compound, symmetry, case, functional, remark, free-to-bound emission linewidth at 0 K (hole capture in charge state +1) [eV]
monoclinic HfO₂, P2₁/c, "interstitial Cu (Cuᵢ), net spin moment: 1 μB for charge +2, 0 μB for charge +1", DD-r²SCAN, one vibration describes it poorly; the host also self-traps holes; such values missed their lab check, 0.39